DFT results

TiIr3O8 [P2/m]
functional: GGA-PBE
density of states within about 0.4 eV of the Fermi energy: 0.398 states/eV per atom

Ti6VC2N5 [R3m]
functional: GGA-PBEsol
density of states within about 0.4 eV of the Fermi energy: 0.388 states/eV per atom

PbZnTe2 [P3m1]
functional: GGA-PBEsol
density of states within about 0.4 eV of the Fermi energy: 0.206 states/eV per atom

Hf3Nb5C2N6 [Amm2], (001) biaxial strain, ε = +2%
functional: r²SCAN
density of states within about 0.4 eV of the Fermi energy: 0.325 states/eV per atom
mean biaxial stress (tension positive): 10.29 GPa